Computed values

According to r2SCAN (VASP, unrelaxed), Sb replacing Si in atomic plane 1 of the interface between amorphous Ti0.50Si0.50 and Si (site 2, coordinated to 1 Ti and 4 Si, wide sample 9) has a segregation energy ΔE_seg vs. bulk of -0.65 eV and a change in electron barrier height (ΔΦB,n) of -0.084 eV.
According to HSE06 + SOC, As for Ge in plane 2 (site 2, with 4 Ge as neighbours) at a contact of amorphous Ti0.50Ge0.50 on Ge, sample 1 has a segregation energy ΔE_seg vs. bulk of -0.68 eV and a change in electron barrier height (ΔΦB,n) of -0.230 eV.
According to HSE06 (VASP, unrelaxed), substitutional Ga on Si site 1 (3 Ge and 1 Si neighbors) in layer 3 of the a-Ti0.50(Si,Ge)0.50/Si0.5Ge0.5 interface (sample 4) has a segregation energy ΔE_seg vs. bulk of -0.77 eV and a change in electron barrier height (ΔΦB,n) of 0.412 eV.
At the HSE06 + SOC level, Al for Si in plane 5 (site 2, with 4 Si as neighbours) at a contact of amorphous Ti0.50Si0.50 on Si, sample 20 shows a segregation energy ΔE_seg vs. bulk of -0.26 eV and a change in electron barrier height (ΔΦB,n) of 1.197 eV.